Simulation summary

Crystal, Space group, Method, Calculated band gap [eV]
Pb3O2(OH)2, No. 82, HSE06, 3.29